Computed values

compound  symmetry  case  method  remark  result
CaGeWO6  P-31c  at 300 K  r2SCAN  -  κ_ph 5.1 W m-1 K-1; lattice thermal conductivity κ_pure of isotopically pure material 5.1 W m-1 K-1; lattice thermal conductivity at a grain size of 100 nm 3.6 W m-1 K-1; lattice thermal diffusivity 2.0 mm²/s; constant-volume volumetric heat capacity ρc_v 2.47 MJ/(m³ K); C_v-weighted anharmonic phonon linewidth as % of frequency 2.5
Cs2PbCl6  Fm-3m  electrons  r2SCAN with spin–orbit coupling  -  Seebeck coefficient S at T = 300 K and doping concentration 1e+18 cm⁻³ -400 μV K⁻¹; Seebeck coefficient S at T = 300 K and doping concentration 1e+19 cm⁻³ -210 μV K⁻¹; Seebeck coefficient S at T = 300 K and doping concentration 1e+20 cm⁻³ -69 μV K⁻¹
CuPt2RhO6  Cmmm  -  r2SCAN  may be too low, without LO-TO splitting  highest lattice vibrational frequency 761 cm^-1
BaSnTeO6  P-31c  -  HSE06  -  high-frequency dielectric constant ε_∞ 3.12; index of refraction 1.77; linear birefringence 0.125; sub-bandgap reflectance 0.077; α_el 14.2 Å³ per formula unit
Y4ZrN5  I4/m  -  r2SCAN  without LO-TO splitting  ω_max(Γ) 504 cm^-1
γ-Si3N4  Fd-3m  at 600 K  r2SCAN  -  cutoff frequency for 50% of the phonon heat transport 192 cm^-1; cutoff frequency for 90% of the phonon heat transport 503 cm^-1
potassium hydroxide (KOH)  P2_1/c  -  r2SCAN  -  average on-site force constant of K 45 N/m; average on-site force constant of O 290 N/m; average on-site force constant of H 264 N/m
Y4Al4O11  Pm  holes  r2SCAN with spin–orbit coupling  -  Seebeck coefficient S at T = 900 K and doping concentration 1e+18 cm⁻³ 669 μV K⁻¹; Seebeck coefficient S at T = 900 K and doping concentration 1e+19 cm⁻³ 471 μV K⁻¹; Seebeck coefficient S at T = 900 K and doping concentration 1e+20 cm⁻³ 275 μV K⁻¹; Seebeck coefficient S at T = 900 K and doping concentration 1e+21 cm⁻³ 97 μV K⁻¹
LaNbO3(TeO3)  P-1  holes  HSE06 with spin–orbit coupling  The holes are so heavy that they may hop rather than move in bands, which the calculation assumes  Seebeck coefficient S at T = 300 K and doping concentration 1e+18 cm⁻³ 692 μV K⁻¹; Seebeck coefficient S at T = 300 K and doping concentration 1e+19 cm⁻³ 493 μV K⁻¹; Seebeck coefficient S at T = 300 K and doping concentration 1e+20 cm⁻³ 294 μV K⁻¹; Seebeck coefficient S at T = 300 K and doping concentration 1e+21 cm⁻³ 82 μV K⁻¹
CaMn2Bi2  P-3m1  -  r2SCAN+rVV10  -  highest lattice vibrational frequency 198 cm^-1; frequency of the highest longitudinal optical (LO) mode at the Γ point 198 cm^-1; mean phonon frequency 119 cm^-1; T_D derived from the average phonon frequency 229 K; largest gap in the phonon spectrum 35 cm^-1; zero-point energy 22.2 meV atom⁻¹
FeAs2O6  C2/m  at 300 K  r2SCAN+U  -  κ_ph 17 W m-1 K-1; lattice thermal conductivity κ_pure of isotopically pure material 17 W m-1 K-1; lattice thermal conductivity at a grain size of 100 nm 11 W m-1 K-1; lattice thermal diffusivity 6.2 mm²/s; constant-volume volumetric heat capacity ρc_v 2.80 MJ/(m³ K); C_v-weighted anharmonic phonon linewidth as % of frequency 0.94
YScO3  Ibca  at 300 K  r2SCAN  -  cutoff frequency for 50% of the phonon heat transport 68 cm^-1; cutoff frequency for 90% of the phonon heat transport 158 cm^-1
ordered Hf0.5Zr0.5O2  I4_1md  at 300 K  r2SCAN  -  median phonon MFP for thermal transport 1.4 nm; median heat-carrier speed 3.7 km/s; thermal-conductivity-weighted median phonon lifetime 0.42 ps
potassium hexafluorobromate (KBrF6)  R-3m  holes  r2SCAN with spin–orbit coupling  -  (S²σ/τ)_max at T = 300 K 14 ×10¹⁰ W/(m K² s); (S²σ/τ)_max at T = 600 K 21 ×10¹⁰ W/(m K² s); (S²σ/τ)_max at T = 900 K 21 ×10¹⁰ W/(m K² s)
trigonal iron thiogallate  -  -  r2SCAN+rVV10 and PBEsol+U  -  high-frequency dielectric constant ε_∞ 6.80; lattice contribution to the static dielectric constant 2.84; index of refraction 2.61; linear birefringence 0.171; sub-bandgap reflectance 0.198; α_el 22.0 Å³ per formula unit
Ba3Fe2Ge4O14  C2  -  r2SCAN+U and HSE06  signs depend on the cell's orientation  piezoelectric tensor component e34 0.07 C/m²; piezoelectric tensor component e36 0.47 C/m²
AgNiF3  Pnma  at 300 K  r2SCAN+U  -  median phonon MFP for thermal transport 3.8 nm; median heat-carrier speed 1.9 km/s; thermal-conductivity-weighted median phonon lifetime 2.6 ps
Ba3GeO4  Pmn2_1  holes  r2SCAN with spin–orbit coupling  -  maximum S²σ/τ at 300 K for abs(S) ≥ 100 μV/K 11 ×10¹⁰ W/(m K² s)
MgPt3O6  Cmmm  -  r2SCAN  -  static ε_r 14.3
potassium tetrafluoroargentate(III) (KAgF4)  I4/mcm  free carriers (electrons)  HSE06 with spin–orbit coupling  The electrons are so heavy that they may hop rather than move in bands, which the calculation assumes  Seebeck coefficient S at T = 300 K and doping concentration 1e+18 cm⁻³ -748 μV K⁻¹; Seebeck coefficient S at T = 300 K and doping concentration 1e+19 cm⁻³ -550 μV K⁻¹; Seebeck coefficient S at T = 300 K and doping concentration 1e+20 cm⁻³ -352 μV K⁻¹; Seebeck coefficient S at T = 300 K and doping concentration 1e+21 cm⁻³ -162 μV K⁻¹
Na5WO4N  Cmc2_1  free carriers (electrons)  r2SCAN with spin–orbit coupling  -  Seebeck coefficient S at T = 600 K and doping concentration 1e+18 cm⁻³ -718 μV K⁻¹; Seebeck coefficient S at T = 600 K and doping concentration 1e+19 cm⁻³ -520 μV K⁻¹; Seebeck coefficient S at T = 600 K and doping concentration 1e+20 cm⁻³ -323 μV K⁻¹; Seebeck coefficient S at T = 600 K and doping concentration 1e+21 cm⁻³ -137 μV K⁻¹
NdCrS3  Pnma  -  r2SCAN  -  RMS atomic displacement (S, a axis, 298 K) 0.078 Å; square root of the b-axis mean-square displacement of S at 298 K 0.075 Å; r.m.s. amplitude of thermal vibration of S along the c-axis at T = 298 K 0.076 Å
Ba3In2O5Se  P4/mmm  -  r2SCAN  -  frequency of the highest polar LO mode 721 cm^-1
ordered CuGaSe1.5S0.5  C2  -  r2SCAN with spin–orbit coupling  The undoped crystal's own electrons and holes change the coefficient by 10 μV/K or more up to 10¹⁸ per cm³ at 900 K, and the second set's often at heavier doping and lower temperature too. Those values hang on the gap, and on giving electrons and holes the same relaxation time. r2SCAN usually makes a gap too narrow. HSE06 gives these bands a gap of 1.51 eV  intrinsic thermopower at 600 K -444 μV K⁻¹; intrinsic thermopower at 900 K -295 μV K⁻¹